Calculations on Ta on the Ga site in cubic gallium arsenide (under the most favourable growth conditions for the dopant, Δμ_Ta = -0.93 eV and Δμ_Ga = -0.57 eV relative to the elemental phases) with r²SCAN with HSE06 band edges (remark: not checked against measurements) yield a defect formation energy of the +2 charge state for EF at the valence band edge of 1.93 eV, a defect formation energy of the +1 charge state for EF at the valence band edge of 2.11 eV, a defect formation energy of the 0 charge state for EF at the valence band edge of 2.65 eV, a defect formation energy of the -1 charge state for EF at the valence band edge of 4.35 eV, a defect formation energy of the -2 charge state for EF at the valence band edge of 6.28 eV and a ΔHf (EF = E_VBM + Eg/2) of 2.65 eV. With r²SCAN with HSE06 band edges, we obtain for Fe on B's site in BN (F-43m) (in the growth that favours it most, with chemical potentials relative to the elements of 0 eV for Fe and -1.6 eV for B) (remark: not checked against measurements) a defect formation energy of the +2 charge state for EF at the valence band edge of 3.40 eV, a defect formation energy of the +1 charge state for EF at the valence band edge of 3.17 eV, a defect formation energy of the 0 charge state for EF at the valence band edge of 5.42 eV, a defect formation energy of the -1 charge state for EF at the valence band edge of 9.00 eV, a defect formation energy of the -2 charge state for EF at the valence band edge of 14.75 eV and a ΔHf (EF = E_VBM + Eg/2) of 5.42 eV. Calculations on Y on the Ta site in B-tantalum pentoxide (under the most favourable growth conditions for the dopant, Δμ_Y = -9.06 eV and Δμ_Ta = -8.07 eV relative to the elemental phases) with r²SCAN with HSE06 band edges (remark: not checked against measurements) yield a defect formation energy of the 0 charge state for EF at the valence band edge of 4.85 eV, a defect formation energy of the -2 charge state for EF at the valence band edge of 6.88 eV and a ΔHf (EF = E_VBM + Eg/2) of 2.14 eV. With r²SCAN with HSE06 band edges, we obtain for Zn on Hf's site in HfZrO4 (Cmmm) (in the growth that favours it most, with chemical potentials relative to the elements of -2.18 eV for Zn and -9.21 eV for Hf) (remark: the host itself is unstable; the chemical potentials are unsure; not checked against measurements) a defect formation energy of the +1 charge state for EF at the valence band edge of 3.35 eV, a defect formation energy of the -2 charge state for EF at the valence band edge of 5.54 eV and a ΔHf (EF = E_VBM + Eg/2) of 0.24 eV. Calculations on P on the O site in tetragonal perovskite barium titanate (Wyckoff site 1b, coordination number 2 with Ti ligands, mean distance 2.05 Å, optimal growth conditions for this dopant, elemental-referenced chemical potentials -0.37 eV (P) and -4.17 eV (O)) with r²SCAN with HSE06 band edges (remark: the perfect host is probably unstable at 0 K; an unsure finite-size correction; not checked against measurements) yield a defect formation energy of the +5 charge state for EF at the valence band edge of -8.70 eV. Calculations on Ga on the Mo site in 2H-molybdenum disulfide (under the most favourable growth conditions for the dopant, Δμ_Ga = -2.04 eV and Δμ_Mo = -2.97 eV relative to the elemental phases) with r²SCAN+rVV10 with HSE06 band edges (remark: not checked against measurements) yield a defect formation energy of the +1 charge state for EF at the valence band edge of 4.14 eV, a defect formation energy of the 0 charge state for EF at the valence band edge of 3.80 eV, a defect formation energy of the -1 charge state for EF at the valence band edge of 4.28 eV and a ΔHf (EF = E_VBM + Eg/2) of 3.54 eV. Calculations on a Mg interstitial defect in cubic ordered In₀.₇₅Al₀.₂₅As (P4̄3m) (alloy with ordered site occupancies, growth conditions best suited to forming the defect, μ_Mg − μ_Mg(elemental) = -0.82 eV) with r²SCAN+rVV10 with HSE06 band edges (remark: a lower state may be missing; not checked against measurements) yield a defect formation energy of the +2 charge state for EF at the valence band edge of -0.26 eV and a ΔHf (EF = E_VBM + Eg/2) of 0.77 eV. With r²SCAN with HSE06 band edges, we obtain for Mg on the Si site in sinoite (disilicon dinitride oxide) (under the most favourable growth conditions for the dopant, Δμ_Mg = -2.26 eV and Δμ_Si = -1.6 eV relative to the elemental phases) (remark: an unsure finite-size correction; not checked against measurements) a defect formation energy of the +4 charge state for EF at the valence band edge of 5.08 eV, a defect formation energy of the -2 charge state for EF at the valence band edge of 9.78 eV and a ΔHf (EF = E_VBM + Eg/2) of 3.16 eV.